Calculated properties

GaN with SiO$_2$ films on its polar faces, Ga atom (bonded to 3 N at 1.85 to 1.87 Å; 2.3 Å from the defect's centre; 1.2 Å into the GaN from the interface at the Ga face (0001) of GaN) at a Ga dangling bond (backed by three N) with added H (charge +2; 1.1 Å into the amorphous SiO2 from the interface at the Ga face (0001) of GaN) in a stack | r²SCAN ΔSCF on HSE06 geometries (remark: atoms' shifts narrowly missed their lab check; one small model of the interface; the passivant doesn't stay bonded at the defect; a bond of the stack has broken; the defect has rebonded away from its first site) | core-level Ga 2p binding-energy shift (relative to the mean line inside the GaN without the defect): 1.57 eV
gas-phase dipolar dissociation e⁻ + BCl(PH$_3$) → BCl⁻ + PH$_3$⁺ + e⁻ | PBE0-D3(BJ)//ωB97X-D3(BJ) (remark: not checked against measurements; a ground state's spin is unsure; the neutral has a lower form) | thermochemical threshold energy at 0 K: 9.70 eV
clean (110) surface of molybdenum, MoCl5 adsorbed on a full inhibitor layer of hexanethiol (bound by HexSH → C6H13* + S* + ½ H2; 2.6 per nm²), simulation cell cross-section 1.54 nm² | r²SCAN+rVV10 (remark: not checked against measurements; the adsorbed precursor is ionized, so this holds only at about one per cell) | molecular adsorption energy (negative if bound): -2.01 eV
wurtzite AlN [P63mc], interstitial C, in its lowest form at each charge | HSE06 hybrid DFT (remark: not checked against measurements) | relaxation volume (charge +1, Fermi level at the valence band top): 13.3 Å³ | relaxation volume (charge +1, Fermi level at the conduction band bottom): 20.2 Å³ | slope of the formation energy with tensile biaxial strain in the (001) plane (charge +1, Fermi level at the valence band top): -151 meV/% | slope of the formation energy with tensile strain under uniaxial stress along [100] (charge +1, Fermi level at the valence band top, minimum over orientations): -67 meV/% | slope of the formation energy with tensile strain under uniaxial stress along [100] (charge +1, Fermi level at the valence band top, maximum over orientations): -26 meV/%
a free-standing (110) film of 8 cation layers cut from polar orthorhombic (Pca21) HfO2, polar axis c, at -3% biaxial strain, bare | r²SCAN+rVV10 (remark: not checked against measurements; it may have no barrier to the lower form; only metastable; the k-mesh can miss a band edge) | ionisation energy (mean of both faces): 5.50 eV | electron affinity (mean of both faces): 1.54 eV | calculated band gap (counting any surface states): 3.96 eV
the gas-phase dissociative electron attachment e⁻ + SbCl2(NCO) → SbCl(NCO)⁻ + Cl | CCSD(T)//ωB97X-D3(BJ) (remark: not checked against measurements) | thermochemical threshold energy at 0 K: 1.38 eV
amorphous In-Ga-Zn oxide (In:Ga:Zn = 1:2:1), O atom (bonded to 1 In, 1 Ga and 1 Zn; to 2 In, 1 Ga and 1 Zn without the defect; 2.85 Å from the defect) at an O vacancy holding one H (charge +1; as H on metal; the missing O was bonded to 1 In, 1 Ga and 1 Zn; nearest metals Ga at 1.7 Å, Zn at 1.9 Å, In at 2.9 Å, Zn at 3.5 Å and Ga at 3.5 Å) | r2SCAN meta-GGA (remark: such values missed their lab check; a learned potential made the glass; includes a lasting rearrangement of the glass) | quadrupole coupling C_Q of ¹⁷O: 2.96 MHz | field-gradient asymmetry η: 0.86
the gas-phase reaction Sn(SiCl3)Cl3 → SnCl3 + SiCl3 | a collision-limit estimate on PBE0-D3(BJ) (remark: not checked against measurements) | log10 of an upper bound on the high-pressure rate constant in s⁻¹ (200 °C): -7.2 | log10 of an upper bound on the high-pressure rate constant in s⁻¹ (300 °C): -2.5 | log10 of an upper bound on the high-pressure rate constant in s⁻¹ (400 °C): 0.8
gaseous LaOCl⁺, doublet, cation of: chlorooxolanthanum | ωB97X-D3(BJ) | zero-point energy: 0.065 eV
non-crystalline In-Ga oxide of metal composition In:Ga = 1:1, O atom (bonded to 1 In and 2 Ga; 2.82 Å from the defect) at interstitial H (charge -1; as a hydroxyl; nearest metals Ga at 2.4 Å, Ga at 2.5 Å, In at 2.7 Å, In at 2.7 Å and Ga at 2.7 Å) | r2SCAN meta-GGA (remark: such values missed their lab check; a learned potential made the glass; metals trap two of the electrons, and in HSE06 such forms are almost never as stable as charge +1; includes a lasting rearrangement of the glass) | quadrupole coupling C_Q of ¹⁷O: 5.42 MHz | field-gradient asymmetry η: 0.15
an isolated pair of neutral Ge and W atoms, lowest electronic state found, head-on collision, by centre-of-mass energy | scalar-relativistic ωB97M-V (remark: not checked against measurements) | distance of closest approach (at 300 eV): 0.890 Å | distance of closest approach (at 1000 eV): 0.664 Å | distance of closest approach (at 3000 eV): 0.4896 Å
wz-ZnO with a cation-site Mg concentration of 50%, (0001) film, biaxial strain ε = +2%, one quasi-random cation arrangement in a Zn$_{24}$Mg$_{24}$O$_{48}$ cell | DFT-LDA (remark: the same calculation in r2SCAN+rVV10 missed its lab check) | optical permittivity perpendicular to c: 3.71 | optical permittivity along c: 3.79